{"formula": "C6H4Br2O2S", "sg": "Cc", "xc": "r2SCAN+rVV10", "energy separation between the two highest valence bands [eV]": 0.00}
{"formula": "C11H18O3S2", "sg": "C2", "xc": "r2SCAN+rVV10", "Bader volume averaged over C sites [Å3]": 7.7, "Bader volume averaged over H sites [Å3]": 6.5, "Bader volume averaged over O sites [Å3]": 14.9, "Bader volume averaged over S sites [Å3]": 26.1}
{"formula": "KLiSO4", "sg": "P31c", "xc": "DFT-r2SCAN", "magnitude of e²qQ/h at the Li site [MHz]": 0.051, "highest zero-field quadrupole resonance frequency of the Li nuclei [MHz]": 0.026, "V_zz at the S nucleus [×10²¹ V/m²]": 0.34, "(V_xx − V_yy)/V_zz at the S site": 0.00, "magnitude of e²qQ/h at the S site [MHz]": 0.564, "highest zero-field quadrupole resonance frequency of the S nuclei [MHz]": 0.282}
{"formula": "Y2PtGe6", "sg": "Amm2", "xc": "DFT-r2SCAN", "Drude plasma energy ħΩ_p [eV]": 4.10, "rms electron group velocity at E_F [×10⁵ m/s]": 7.61, "interconnect figure of merit ρλ [×10⁻¹⁶ Ω m²]": 23.8, "smallest principal plasma frequency [eV]": 2.41, "max. plasma freq. [eV]": 5.07, "best-axis ρλ [×10⁻¹⁶ Ω m²]": 16.1}
{"formula": "Y5Ru2Bi", "sg": "I4/mcm", "xc": "DFT-r2SCAN", "average Y Bader charge [e]": 1.36, "average Ru Bader charge [e]": -2.42, "average Bi Bader charge [e]": -1.99}
{"formula": "Ti2NH", "sg": "P3m1", "xc": "DFT-r2SCAN", "reflectivity for light of wavelength 450 nm [%]": 53, "reflectivity for light of wavelength 550 nm [%]": 55, "reflectivity for light of wavelength 633 nm [%]": 58, "reflectivity for light of wavelength 650 nm [%]": 58}
{"formula": "RbNaLiSb", "sg": "R3m", "xc": "r2SCAN+rVV10", "in-plane (ab) electron effective mass [m_0]": 0.20, "effective mass of electrons along the crystallographic c axis [m_0]": 0.17}
{"formula": "BaCaZnTe3", "sg": "Cmcm", "xc": "r2SCAN+rVV10 shifted to the HSE06 gap", "calculated absorption onset relative to the band gap [eV]": 0.40, "optical absorption edge at 10 μm⁻¹ (direct transitions only) [eV]": 3.39, "589 nm absorption coefficient due to k-conserving transitions [per μm]": 0.00, "ideal solar cell efficiency η (thickness L = 0.5 μm, direct absorption) [%]": 11.3}
{"formula": "Tl2MoF6", "sg": "P-3m1", "xc": "DFT-HSE06", "calculated bandgap energy [eV]": 2.1}
{"formula": "La4AuC", "sg": "C2/c", "xc": "DFT-r2SCAN", "atomic volume [Å^3/atom]": 29}
{"formula": "Ba2InGa2", "sg": "C2/c", "xc": "DFT-r2SCAN", "ΔH_f [eV per atom]": -0.5}
{"formula": "Sc2TaRu5Si2", "sg": "P4/mbm", "xc": "DFT-r2SCAN", "Fermi-level density of states g(E_F) in the presence of SOC [per eV per atom]": 0.39, "binding energy per atom relative to free atoms (SOC included) [eV per atom]": 6.30}
{"formula": "Tl2MnI5", "sg": "P1", "xc": "r2SCAN+U+rVV10", "magnetization [T]": 0.17, "spin polarization at the Fermi level [%]": 73}
{"formula": "Sc3NiRh", "sg": "P2_1/m", "xc": "DFT-r2SCAN", "remark": "metallic, and in good metals electrons carry most of the heat", "K/μ": 5.42, "longitudinal wave velocity [km s⁻¹]": 4.71, "transverse acoustic velocity [km s⁻¹]": 1.81, "Debye-averaged speed of sound [km s⁻¹]": 2.05, "characteristic Debye temperature Θ [K]": 231, "glass limit of κ_lat [W/mK]": 0.66}
{"formula": "V6O7F5", "sg": "Pm", "xc": "DFT-HSE06", "calculated smallest direct gap [eV]": 0.77}
{"formula": "BaAu2GaSn", "sg": "P4/nmm", "xc": "DFT-r2SCAN", "Im ε_inter at ħω = 0.5 eV": 48, "Im ε_inter at ħω = 0.75 eV": 33, "Im ε_inter at ħω = 1 eV": 24, "Im ε_inter at ħω = 1.25 eV": 24, "Im ε_inter at ħω = 1.5 eV": 20, "Im ε_inter at ħω = 2 eV": 17}